Simulation summary

[r2SCAN+rVV10] Au(100) deposited on AlO2H(100): shortest distance across the interface = 2.46 Å, interfacial dipole = 0.814 eV
[r2SCAN] Mg4TiN4 (magnesium titanium nitride) (Cmcm, no. 63): modulus of elasticity in shear = 62 GPa, Young modulus = 162 GPa
[r2SCAN+rVV10 with HSE06 band edges] Ag(100)/NaTmS2(10-14) interface, lattice match 2 (remark: this method failed a lab check: a barrier's change between two metals on one substrate; 4f levels left out): n-type Schottky barrier height = 0.837 eV, p-type Schottky barrier height = 2.33 eV
[r2SCAN+rVV10] Cmcm YSi(001) on Fm-3m HoS(100): work of separation = 1.33 J/m², shortest distance across the interface = 2.82 Å, work function of YSi minus that of HoS = 0.751 eV
[r2SCAN+rVV10] Ag2GeO3(001) deposited on MgCO3(10-14): work of separation = 1.04 J/m², shortest distance across the interface = 1.97 Å, interfacial dipole = 0.497 eV
[r2SCAN+rVV10 with HSE06 band edges] 1L-PbI2 supported on Au(111) (remark: this method failed a lab check: a barrier's change between two contacts, against spectra): p-type Schottky barrier height = 2.32 eV
[r2SCAN+rVV10] LaH2(110) deposited on Hf(0001), lattice match 4: work of separation = 1.89 J/m², shortest distance across the interface = 2.07 Å, work function of LaH2 minus that of Hf = -2.95 eV
[a dielectric-dependent hybrid with spin–orbit coupling] Sr0.5Pb0.5Zr0.25Ti0.75O3/KNbO3 on SrTiO3(001): VBO (Sr0.5Pb0.5Zr0.25Ti0.75O3 − KNbO3) = 0.980 eV, calculated energy gap of Sr0.5Pb0.5Zr0.25Ti0.75O3 = 2.58 eV, calculated energy gap of KNbO3 = 2.98 eV
[r2SCAN+rVV10 with HSE06 band edges] Sb(0001) on Y2SiO5(001) (X2 oxyorthosilicate structure): n-type Schottky barrier height = 3.72 eV
[a dielectric-dependent hybrid with spin–orbit coupling] KNbO3/Na0.5K0.5TaO3 heterojunction on a (001) SrTiO3 substrate (remark: this method failed a lab check: barrier for electrons): CBO (Na0.5K0.5TaO3 − KNbO3) = 0.858 eV
[r2SCAN+rVV10] TiSe2(0001) deposited on Ag2BaSnSe4(001): shortest distance across the interface = 3.08 Å, interfacial dipole = 0.636 eV
[r2SCAN+rVV10 with HSE06 band edges] XeIF7(001)/Cu2ZnSnS4(001): VBO (XeIF7 − Cu2ZnSnS4) = -0.928 eV, CBO (XeIF7 − Cu2ZnSnS4) = 2.44 eV